Calculated properties

At the PET-MAD-S 1.6 (machine-learned potential) level, MgGaInSe2Te2 (space group C2, no. 5) (remark: without LO-TO splitting) shows an ω_max(Γ) of 268 cm^-1.
According to DFT (PBEsol), magnesium copper gallium selenide (MgCuGaSe3) (space group Cm, no. 8) has a lowest zone-center optical phonon frequency (negative if imaginary) of 50.51 cm^-1, an average κL at 300 K of 5.868 W/(m·K) and an isotropic average of the lattice thermal conductivity tensor at 300 K in the absence of isotopic disorder of 5.963 W/(m·K).
According to vdW-DF2, stannite Ag2CdSnSe4 has a formation enthalpy of -0.35 eV/atom. When Ag2CdSnSe4 (orthorhombic, Cmc21) is measured, the formation enthalpy is -300.8 kJ/mol, or -0.3897 eV/atom (298 K, EMF).
At the BEEF-vdW level, strontium bismuth chloride (Sr2BiCl) (space group R-3m, no. 166) (remark: without LO-TO splitting) shows an ω_max(Γ) of 126 cm^-1.
According to HSE06 hybrid DFT, intermetallic AuSn2 (space group Pnnm, no. 58) (+4.5% biaxial strain in the (010) plane, other dimensions held) has a near-Fermi-level density of states (DOS, window half-width ≈ 0.2 eV) of 0.329 states/eV per atom, a strain energy per atom of 40.08 meV/atom and a mean in-plane normal stress in the tension-positive convention of 4.918 GPa.
According to r2SCAN meta-GGA, In4GaN2Sb3 (space group R3m, no. 160) has a cell volume per atom of 25.3 Å³/atom.
At the LC-ωPBE level, Sb2Se3 (space group P21/m) (remark: doubtful) shows a calculated electronic band gap of 3.64 eV. In the lab, Sb2Se3 (orthorhombic, Pnma) shows a band gap of 1.2 eV (0 K, approximate).
According to PET-OMat-S (machine-learned potential), hafnium platinum nickel silicide (HfPtNiSi2) (space group I-4m2, no. 119) has an incompressibility of 177 GPa.
At the r2SCAN meta-GGA level, intermetallic HfMoSn (space group I4mm, no. 107) shows a cell volume per atom of 19.2 Å³/atom.
According to r2SCAN meta-GGA, delta-AuSn (+1% uniaxial strain along [0001]) has a near-Fermi-level density of states (DOS, window half-width ≈ 0.2 eV) of 0.320 states/eV per atom and a mean magnitude of the group velocity on the Fermi surface of 11.99 10⁵ m/s.
At the r2SCAN meta-GGA level, zirconium tantalum carbide (ZrTa2C2) (space group Immm, no. 71) shows an e-ph coupling constant of 0.326 and a mean free path of electrons at 300 K of 9.528 nm.
According to PBEsol+DMFT, TaNb2Se6H3 (space group Cm, no. 8) has a largest paramagnetic-state d-shell local moment at long times of 0.000 μ_B and a maximum instantaneous local moment of a d shell of 1.664 μ_B.